r²SCAN run on Ta3Ru3Pd2 in Pmmm, No. 47 finished: theoretical E_g = 0.00 eV
rVV10 run on MgZn2Cl6 in C2/m, -2.25% biaxial strain in the (001) plane finished: electron band mass = 0.40 m_0
LDA run on Fe5SnAl4 in P4/mmm, No. 123, at the lattice parameters of Fe5GaAl4 finished: N(E) within ~0.2 eV of E_F = 1.041 states/eV per atom, spin polarization near E_F = -40.83 %, maximum site-projected spin moment = 0.657 μ_B
rVV10 run on C16H14IN3S2 in P1, No. 1, under 3 GPa finished: volume per atom = 9.7 A^3/atom
r²SCAN run on Li2PbNb2O7 in I4/mmm, No. 139 finished: direction-averaged hole mass m_h (harmonic mean) = 1.005 m_0
r²SCAN run on La4Au3Li in Pmm2, No. 25 finished: volume per atom = 28.1 A^3/atom
rSCAN run on MgLi2GeSe4 in I-42m (remark: doubtful: it includes the strain energy of another functional's geometry) finished: heat of formation = -1.05 eV/atom
PET-MAD-S 1.6+D3(BJ) (machine-learned potential) run on BaSrCaPbSe4 in P1 finished: shear sound speed (polycrystalline) = 2.338 km/s, θ_D from elastic constants = 248.1 K
HSE run on ilmenite-type ZnGeO3 in R-3, +3% shear strain between [1-100] and [0001] finished: theoretical minimum direct band gap = 4.596 eV, strain-induced change in total energy = 0.907 meV per atom, shear stress σ_s = 0.925 GPa
MACE-MPA-0+D3(BJ) (machine-learned potential) run on C8H8OS2 in P-1, +1% biaxial strain in the (001) plane (remark: doubtful: it relaxed to a cell whose proportions differ from the given one's by over 8%) finished: strain-induced change in total energy = 0.154 meV per atom, average in-plane normal stress (+ tensile, − compressive) = 0.236 GPa
PBEsol+D3 run on Lu2Te3 in R-3m, No. 166 finished: electron band mass = 0.33 m_0
HSE run on cubic KMgCl3 finished: compression modulus = 34 GPa
MACE-MPA-0 (machine-learned potential) run on ZrCoGe in Pnma, No. 62, under biaxial strain of +1% in the (001) plane, other dimensions fixed finished: strain-induced change in total energy = 3.531 meV per atom, average in-plane normal stress (+ tensile, − compressive) = 3.537 GPa
r²SCAN run on Ba2Au2STeF2 in P4mm finished: volume per atom = 22.7 A^3/atom
LDA run on UCoP2 in P4/nmm, No. 129 (remark: doubtful) finished: volume per atom = 14.7 A^3/atom
r²SCAN run on Ti3Ir2NiZn2Si in Amm2, No. 38 finished: volume per atom = 14.2 A^3/atom
HSE run on SrAl2P2 in P63/mmc, No. 194 finished: theoretical minimum direct band gap = 2.015 eV, median ħω of optical transitions = 4.629 eV
DD-r2SCANH run on C15H10O2 in P-1 finished: theoretical E_g = 3.49 eV
EAM (force field) run on Ni6Cu5Al in Immm, No. 71, uniaxially strained by -1% along [010] finished: volume per atom = 11.6 A^3/atom
MACE-MPA-0 (machine-learned potential) run on Sr2CdZnO2Se2 in P3m1, No. 156 (remark: without LO-TO splitting) finished: top zone-centre optical mode = 546 cm-1
SG4 run on WRu5 in P-62m, No. 189 finished: N(E) within ~0.2 eV of E_F = 0.759 states/eV per atom
DD-r2SCANH run on Rb2HgSnSe4 in I-42m, No. 121, at the lattice parameters of K2HgSnSe4 finished: theoretical minimum direct band gap = 2.800 eV
r²SCAN run on TiSn3S6Se2 in R-3m finished: lattice parameter a = 7.532 Å, unit-cell edge length c = 17.45 Å, mass per unit volume = 4.383 g/cm^3, mean nearest-neighbour distance = 2.536 Å
optB88-vdW run on KVHFCl2 in Pmmm finished: magnetization M = 0.33 μB/atom
GGA-PBEsol run on V4CrCo3 in P4/mmm, -1% biaxial strain in the (001) plane finished: strain perpendicular to the (001) plane = 1.152 %
B3LYP run on POCl3 in Pmn21, No. 31 finished: E_onset (α = 10 μm⁻¹) = 7.575 eV, reflectance (589 nm) = 5.248 %, index of refraction n for 589 nm light = 1.594, imaginary part of the refractive index at 589 nm = 0.000, index of refraction n for 193 nm light = 1.830, imaginary part of the refractive index at 193 nm = 0.000
rev-vdW-DF2 run on O in P42/mnm, No. 136, under 8 GPa finished: magnetization M = 0.97 μB/atom
HSEsol run on Co5Si6 in Immm, No. 71 finished: N(E) within ~0.4 eV of E_F = 0.127 states/eV per atom, spin polarization near E_F = 36.51 %, maximum site-projected spin moment = 1.199 μ_B
HSE run on TlNiAlF6 in P312, No. 149, +2.4% equibiaxial strain in (0001) (remark: doubtful: two programs disagree under PBEsol) finished: theoretical E_g = 5.72 eV
GGA-PBEsol run on ErZrCo2 in P4/mmm finished: magnetization M = 0.93 μB/atom
HSE06+BSE run on YGaO3 in R3c, No. 161 finished: refractive index at 589 nm including excitonic effects = 2.134
r²SCAN run on Sc2Rh4PbAl in P4/mmm, No. 123 finished: mass per unit volume = 9.571 g/cm^3, mean nearest-neighbour distance = 2.715 Å, lattice parameter a = 4.358 Å, unit-cell edge length c = 6.722 Å, mean distance d_avg of the 14 nearest atoms from the Pb site = 2.978 Å